1. Hg1 N3 in No. 14, under an applied pressure of 1.5 GPa: HSE06+D3 volume 16.1 Å³ per atom
2. Pb3CdSe4 in P4/mmm, -1.5% uniaxial strain along [110]: r2SCAN meta-GGA length of lattice vector a 4.286 Å, unit-cell parameter c 12.07 Å, D_calc 7.866 g/cm3, mean NN distance 2.910 Å, shortest Cd–X distance (X in the first shell) 2.825 Å, maximum distance from Cd to its first-shell neighbors 3.056 Å
3. Li2PdBr6 in R-3: HSE06+D3(BJ) enthalpy of formation -1.12 eV atom⁻¹
4. Bi2 Ca1 O6 Ti1 in No. 146: vdW-DF2 calculated E_gap 2.95 eV
5. ZrNi7 in P-6m2, on the lattice of NbNi7: HSE06 hybrid DFT calculated E_gap 0.00 eV
6. Co2 Si2 Y1 in No. 139, under an applied pressure of 10 GPa: r2SCAN+rVV10 volume 13.6 Å³ per atom
7. Ge2 O3 Zn1 in No. 11: LAK orientationally averaged effective hole mass (harmonic average) 0.932 mₑ
8. C₈H₆Te₂ in No. 14: HSE06+D3(BJ) calculated E_g (direct) 2.628 eV, orientationally averaged effective hole mass (harmonic average) 0.999 mₑ, VRH shear modulus G 5.85 GPa, aggregate Young's modulus Y (VRH) 14.97 GPa, ν (Hill average) 0.279